First-principles data

amorphous SiO2 with 4.1 OH per nm², WCl5 adsorbed, 1.45 nm² cell, gas at 10 Pa / transition-state theory on optB88-vdW//r2SCAN+rVV10 (remark: not checked against measurements; one patch of a glass that a learned potential made; the slab has a lower form) / log10 θeq of the intact molecule at 250 °C, neglecting reactions -3.7